Calculated properties

r2SCAN run on tetragonal Mn2 Ru1 V5(100) surface [#123] finished: surface energy per unit area = 2.68 J/m2
r2SCAN run on tetragonal Ba3 Ir2 O7 [#139] finished: rigidity modulus = 61 GPa, Young's modulus = 161 GPa
r2SCAN run on triclinic Cu17 S8 [#2] finished: crystal density = 5.76 g/cm3, ΔE vs. competing phases = 70 meV atom⁻¹, cohesive energy = 3.73 eV per atom, total DOS at the Fermi energy = 0.11 per eV per atom
r2SCAN run on L10 MnPd [#123] finished: bulk elastic modulus = 143 GPa
r2SCAN run on tetragonal Ba1 O8 Sr1 W2 [#82] finished: rigidity modulus = 30 GPa, Young's modulus = 78 GPa
r2SCAN run on monoclinic Al4 Hf36 O1 Si16 [#8], NSP calculation finished: V/N = 18.4 Å³/atom
r2SCAN run on Na2ThIr4Si4 [I4/mmm] (remark: the magnetic order is undecided) finished: total magnetic moment per atom = 0.10 μB/atom
r2SCAN+rVV10 run on monoclinic Mg3 Se5 Sr2(001) surface [#10] finished: ionization potential = 6.50 eV
r2SCANh run on PaTa8V7O40 [Cm] finished: crystal density = 4.89 g/cm3, ΔE vs. competing phases = 50 meV atom⁻¹
r2SCAN+rVV10 run on Cs6PdI4 [R-3c], neutral I vacancy finished: total magnetic moment difference (cell with one vacancy minus perfect cell) = 1 μ_B
HSE06 run on Ga24B8N31F [P1] finished: ΔE_f = -0.54 eV per atom
r2SCAN run on monoclinic O3 Pb2 [#14] finished: calculated E_g = 1.41 eV
r2SCAN run on rhombohedral Al2 Ca4 Sb2 Se3 [#166] finished: total magnetic moment per atom = 0.00 μB/atom
r2SCAN run on rhombohedral Ca1 Hf3 N5 Sm1 [#160] finished: ΔE_f = -1.82 eV per atom
HSEsol run on monoclinic Be2 Mg1 Te3 [#9] finished: calculated E_g = 2.62 eV
r2SCAN run on tetragonal Os4 Si3 Zn1 [#123] finished: V/N = 12.8 Å³/atom
the study of doping limits (r2SCAN+rVV10, against HSE06's band edges) run on B2AsP [P-4m2] finished: p-type dopability limit above the valence band edge = -1.03 eV, upper limit of the Fermi level under n-type doping, measured down from the CBM = -0.32 eV
PBEsol run on NaY3CuAu3Si4 [P63/mmc] finished: total magnetic moment per atom = 0.00 μB/atom
r2SCAN+rVV10 run on monoclinic B1 Cu1 F6(100) surface [#14] finished: depth of the conduction band minimum below the vacuum level in semilocal DFT = 10.00 eV, IE (semilocal DFT) = 11.16 eV
r2SCAN run on monoclinic Bi2 O8 Sc1 Y1 [#15] finished: total magnetic moment per atom = 0.00 μB/atom
r2SCAN+U run on triclinic Ga4 Mg9 Ni6 O21 [#2] finished: crystal density = 5.15 g/cm3, ΔE vs. competing phases = 51 meV atom⁻¹
r2SCAN run on trigonal Al1 Be3 Ga1 O18 Si6 [#163] finished: rigidity modulus = 76 GPa, Young's modulus = 200 GPa
r2SCAN run on rhombohedral Cr2 Cu1 N3 [#166] finished: maximum on-site magnetic moment = 1.94 μ_B, magnetic polarization J = 0.78 T, magnitude of the spin polarisation P at the Fermi energy = 100 %, energy by which FM order is favored over the best competing order = 30 meV per magnetic atom
r2SCAN run on hexagonal Ho1 Os1 Re3 Sc1(0001) surface [#186] finished: surface energy per unit area = 2.50 J/m2
a search for surface states (r2SCAN) run on monoclinic Ga2 Te3 [#9] finished: calculated energy depth to which empty surface states extend into the bandgap = 0.19 eV, calculated extent of occupied surface states into the band gap = 0.00 eV, calculated total extent of surface states into the band gap = 0.19 eV
r2SCAN run on tetragonal Au2 Cu1 Ti3 [#129] finished: ΔE_f = -0.34 eV per atom
HSE06 run on hexagonal perovskite Ba5Ta4O15 finished: ΔE_f = -3.12 eV per atom
r2SCAN+rVV10 run on tetragonal Cd14 Ge1 Te16 [#111] finished: ΔE_f = -0.46 eV per atom
r2SCAN run on orthorhombic Sb1 Sc2 Se1 [#59] finished: total magnetic moment per atom = 0.00 μB/atom
HSE06 run on Ac2MgGeO6 [C2/m] finished: ΔE_f = -2.94 eV per atom
r2SCAN+D4 run on rhombohedral N2 S2 Zr3(0001) surface [#166] finished: vacuum work function = 5.75 eV
r2SCAN run on monoclinic Bi3 Co1 Mg4 Na4 [#12] finished: total magnetic moment per atom = 0.00 μB/atom